DFT results

RPBE//r²SCAN+rVV10 gives the reaction AsH3(g) → AsH2* + H* (dissociative adsorption) at two bonded surface atoms (bare Ge and bare Ge) on Si(110) surface with its remaining dangling bonds terminated by H (1.25 nm² cell) (remark: not checked against measurements) an adsorption energy before reaction (negative if bound) of -0.02 eV and a reaction energy from separated reactants to product of -1.07 eV.

transition-state theory on rev-vdW-DF2//r²SCAN+rVV10 predicts that the reaction N-H* + MoO2Cl2 → N-MoO2Cl* + HCl at a full inhibitor layer of pivalic acid (bound by tBuCOOH + NH2* → C5H9O2* + NH3; 3.4 per nm²) on amorphous Si3N4 with 4.3 NH2 and 4.3 NH per nm² (1.16 nm² cell, gas at 10 Pa) (remark: not checked against measurements; from a constrained structure, not a true saddle; its edge-sharing tetrahedra may be unusually reactive; one patch of a glass that a learned potential made; the final products' energy is unknown; the slab has a lower form; with estimated vibrations) has a log10(net TOF / s⁻¹) at 250 °C, without competing reactions of -32.3, a log10(net TOF / s⁻¹) at 400 °C, without competing reactions of -25.2 and a log10(net TOF / s⁻¹) at 550 °C, without competing reactions of -20.6.

harmonic transition-state theory on RPBE//rev-vdW-DF2 predicts that decomposition of surface-bound cyclo[C(C(CH₂)(CH₃))CHCHC(CH₃)CHCH] to adsorbed cyclo[C(C(CH₂)₂)CHCHC(CH₃)CHCH] and adsorbed H over Ru(101̄5) has a log₁₀ of the forward rate constant k_f (s⁻¹) at 200 °C of 6.3, a log₁₀ of the forward rate constant k_f (s⁻¹) at 300 °C of 7.4, a log₁₀ of the forward rate constant k_f (s⁻¹) at 400 °C of 8.2, a common logarithm of the rate constant of the back reaction in s⁻¹ per site, at 300 °C and unit coverages of 6.5 and a log10 of the reactive sticking coefficient at 300 °C of 0.0.

transition-state theory on rev-vdW-DF2//r²SCAN+rVV10 predicts that the reaction O-H* + HfCp(NMe2)3 → O-Hf(C5H5)(NMe2)2* + HNMe2 (HfCp(NMe2)3 = (cyclopentadienyl)tris(dimethylamido)hafnium) at a full inhibitor layer of butylphosphonic acid (bound by BuPO3H2 + OH* → PC4H10O3* + H2O; 3.3 per nm²) on amorphous HfO₂ surface with an OH density of 6.7 nm⁻² (1.19 nm² cell, gas at 10 Pa) (remark: not checked against measurements; from a constrained structure, not a true saddle; one patch of a glass that a learned potential made; with estimated vibrations) has a log10(k/s⁻¹) from the adsorbed state at 250 °C of -39.7.

LAK on r²SCAN geometries predicts that a Ga atom (bonded to 5 O at 1.87 to 1.98 Å) in a-InGaZnO (In:Ga:Zn = 2:2:1) (defect-free, quenched sample 8) (remark: such values missed their lab check; a learned potential made the glass) has a ⁷¹Ga quadrupole coupling C_Q (eQV_zz/h) of 5.9 MHz.

r²SCAN+rVV10 with HSE06 band edges predicts that a substitutional O impurity at the S site in 2H-WS₂ [P6₃/mmc, #194] (in the growth that favours it most, with chemical potentials relative to the elements of -3.22 eV for O and -1.37 eV for S) (remark: not checked against measurements) has a formation energy at the VBM for charge state 0 of 0.48 eV and a defect formation energy E^f for a mid-gap Fermi level of 0.48 eV.

LDA on r²SCAN+rVV10 geometries predicts that a free-standing (100) film of 8 cation layers cut from anatase (I41/amd) TiO2 (2×1 cell, with 4 HCl taken up on each face per 72 Å² cell) (remark: not checked against measurements) has a specific surface energy (mean of both faces, relative to the crystal and free HCl at 0 K) of -0.32 J/m² and an energy of adsorption on the initially bare film, per HCl (negative when energetically favoured) of -1.375 eV.

transition-state theory with Eckart tunneling on r²SCAN-D4//ωB97X-D3(BJ) predicts that the formation of [IrH₂(acac)(CO)₂] by gas-phase oxidative addition of H₂ to [Ir(acac)(CO)₂] (acac: acetylacetonate) (remark: the same calculation in ωB97M-V missed its lab check on rates; may be far slower at low pressure) has a log₁₀ of the rate coefficient in cm³ molecule⁻¹ s⁻¹ at 100 °C in the high-pressure limit of -25.5, a log₁₀ of the rate coefficient in cm³ molecule⁻¹ s⁻¹ at 200 °C in the high-pressure limit of -22.5, a log₁₀ of the rate coefficient in cm³ molecule⁻¹ s⁻¹ at 300 °C in the high-pressure limit of -20.5 and a log₁₀ of the rate coefficient in cm³ molecule⁻¹ s⁻¹ at 400 °C in the high-pressure limit of -19.2.

r²SCAN+rVV10 gives Mo(CO)6 adsorbed on a full inhibitor layer of butylamine (bound by BuNH2 → C4H10N* + ½ H2; 5.9 per nm²) on clean Mo(110) (1.54 nm² cell) (remark: not checked against measurements) a ΔE_ads for the molecularly adsorbed state (negative = stable) of -0.40 eV.

r²SCAN-D4/SMD//B3LYP-D4 with 12 explicit outer waters predicts that the aqueous equilibrium [Zn(H2O)6]²⁺ + CO3²⁻ ⇌ [Zn(HCO3)(OH)(H2O)4] + H2O (ligand, in any protonation state: carbonate) (remark: the same calculation in ωB97M-V/SMD missed its lab check; the method's mean absolute error on like measurements is 1.9 log units) has a common logarithm of the equilibrium binding constant at 25 °C of 5.8.

r2SCAN meta-GGA gives a N interstitial in GaAs (charge -1, atom: Ga with 1 N at 1.91 Å and 4 As at 2.42 to 2.69 Å, 1.9 Å from the defect) a ground-state Bader charge of Ga of 0.94 e and a Bader charge difference Δq of Ga (defective minus pristine crystal) of 0.27 e.

binary-encounter-Bethe (BEB) theory on Hartree-Fock orbitals with an ωB97M-V threshold predicts that gaseous Si(O)Me2 (name: dimethyloxosilicon) (remark: not checked against measurements) has a total electron-impact ionization cross section at 10 eV of 0.0203 Å², a total electron-impact ionization cross section at 12 eV of 0.254 Å², a total electron-impact ionization cross section at 15 eV of 0.959 Å², a total electron-impact ionization cross section at 20 eV of 3.07 Å², a total electron-impact ionization cross section at 30 eV of 6.38 Å² and a total electron-impact ionization cross section at 50 eV of 9.25 Å².